DFT results

At the BKS (force field) level, SiO2 [I41/amd] shows an energy relative to the C2/c phase of -137.6 meV atom⁻¹.
According to r²SCAN, marcasite-type NiAs2 (remark: doubtful: it includes the strain energy of another functional's geometry) has an energy relative to the C2/c phase of -95.38 meV atom⁻¹.
According to r²SCAN, Hf2N2O [C2/m] has an energy relative to the C2/c phase of 4.84 meV atom⁻¹.
At the SevenNet-l3i5 (machine-learned potential) level, SbO2 [P42/mnm] shows an energy relative to the C2/c phase of 167.9 meV atom⁻¹.
According to MACE-MPA-0 (machine-learned potential), fluorite-type SnO2 [Fm-3m] has an energy relative to the C2/c phase of -50.99 meV atom⁻¹.
At the PBEsol level, GeO2 [I41/amd] shows an energy relative to the C2/c phase of -52.99 meV atom⁻¹.
At the PBE+D2 level, Nb2O5 [P21/m] (remark: doubtful: it includes the strain energy of another functional's geometry) shows an energy relative to the C2/c phase of 63.97 meV atom⁻¹.
At the PBE level, epsilon-VPO5 [Cc] (remark: doubtful: it includes the strain energy of another functional's geometry) shows an energy relative to the C2/c phase of -72.16 meV atom⁻¹.